Computed values

monoclinic ZrO2 (space group P21/c), Ti on Zr's site next to a vacancy of O, charge +1, spin 1/2, on the O site with 3 Zr at a mean 2.09 Å, about C1 symmetry, nucleus: Zr with 7 O at 2.07 to 2.31 Å, 3.34 Å from the atom with the most spin by DD-PBE0 on HSE06 geometries (remark: hardly checked against measurements for such a metal; the isotropic part lacks core polarization) → axial ⁹¹Zr hyperfine coupling b (A∥ = a + 2b) -0.46 MHz